Calculated properties

According to DFT-r2SCAN, the AcHO2 (1 0 0) surface (P21/m) (thickness t = 17.3 Å) has a valence band maximum below the vacuum level of 4.62 eV.

At the DFT-HSE06 level, a thin (001)-oriented layer of Ir2O2F3 (approximately 11 Å thick, indexed in the ordered unit cell, with Br on the outermost F sites) (remark: doubtful) shows a valence band maximum below the vacuum level of 6.91 eV.

According to rev-vdW-DF2, a thin (11-20)-oriented layer of AlSrSiH (thickness ~8 Å, Cl replacing the outermost H atoms) has a valence band maximum below the vacuum level of 4.62 eV.

At the DFT-PBEsol level, the Cd4MgSe2Te3 (11-20) surface (R3m) (thickness t = 4.5 Å) shows a valence band maximum below the vacuum level of 5.63 eV.

According to DFT-r2SCAN, the ZrKF5 (0 0 1) surface (Immm) (thickness t = 13.7 Å) has a valence band maximum below the vacuum level of 9.81 eV.

At the HSE12s level, the HfSr2Te4 (0 1 0) surface (Pbam) (thickness t = 13.1 Å) shows a valence band maximum below the vacuum level of 4.90 eV.

At the DFT-HSE06 level, the Ga2In2BAs5 (1 0 0) surface (I-4m2) (thickness t = 4.0 Å) shows a valence band maximum below the vacuum level of 5.09 eV.

At the DFT (LDA) level, the Al6AsSb5 (1 0 0) surface (C2) (thickness t = 6.4 Å) shows a valence band maximum below the vacuum level of 5.27 eV.

According to DFT-HSE06, an atomically thin sheet of AsP has a valence band maximum below the vacuum level of 6.32 eV.

According to HISS+SOC, the (110) surface of Ba2CaTeO6 (Fm-3m) (11.8 Å film) has a valence band maximum below the vacuum level of 6.95 eV.

At the r2SCAN-L level, the (010) surface of Cu2CdSiS3Se (Cm) (15.5 Å film) shows a valence band maximum below the vacuum level of 5.53 eV.

At the N12-SX level, the Cu2Ca2PAs (11-20) surface (P-6m2) (thickness t = 4.1 Å) shows a valence band maximum below the vacuum level of 4.05 eV.

According to DFT-HSE06, the AuKSe (0 1 0) surface (Cmcm) (thickness t = 12.2 Å) has a valence band maximum below the vacuum level of 4.91 eV.

At the DFT-PBEsol level, the MgBaAsH (1 0 1) surface (P4/nmm) (thickness t = 11.9 Å) shows a valence band maximum below the vacuum level of 4.69 eV.

According to HSEsol, the (001) surface of La3PAs2 (Immm) (12.9 Å film) (remark: doubtful: this k-mesh is coarse for a metal) has a valence band maximum below the vacuum level of 3.66 eV.

According to DFT-HSE06, the AlYN2 (0 1 0) surface (Pna21) (thickness t = 10.5 Å) has a valence band maximum below the vacuum level of 4.50 eV.